Simulation summary

Calculations on interstitial H near the interface of orthorhombic Hf0.5Zr0.5O2(100) on amorphous Al2O3 (5.4 Å into the amorphous Al2O3 from interface 2, bonded to 1 O at charge +1, bonded to 2 Al at charge -1) with HISS (remark: one site in one model; its depth differs with its charge; the same calculation in HSE06 missed its lab check) yield a transition level above valence band of orthorhombic Hf0.5Zr0.5O2 (+1/-1) of 4.56 eV.
Calculations on an O vacancy with added NH near the interface of orthorhombic Hf0.5Zr0.5O2(100) on amorphous SiO2 (0.3 Å into the orthorhombic Hf0.5Zr0.5O2 from interface 1) with TASK (remark: one site in one model; one charge is only metastable; the passivant doesn't stay bonded at the defect; includes a wider rearrangement of the stack; its depth differs with its charge; the same calculation in HSE06 missed its lab check) yield a transition level above valence band of orthorhombic Hf0.5Zr0.5O2 (+6/+5) of -0.11 eV.